We ran rSCAN on rhombohedral Li4In2GaSb (R-3m, No. 166) and found that its density of states within about 0.2 eV of the Fermi energy is 0.287 states/eV per atom.